Simulation summary

According to MACE-MPA-0 (machine-learned potential), the neutral point defect V_Ge (site 1 of 6) in monoclinic ordered Sn₀.₂₅Si₀.₂₅Ge₀.₅ in #6 (24-atom cell, from the pure elements) has a formation energy of 0.84 eV. According to PET-OMat-S (machine-learned potential), the neutral point defect V_Ge in cubic ordered Sn₀.₁₂₅Si₀.₃₇₅Ge₀.₅ in #215 (32-atom cell, from the pure elements) has a formation energy of 1.93 eV.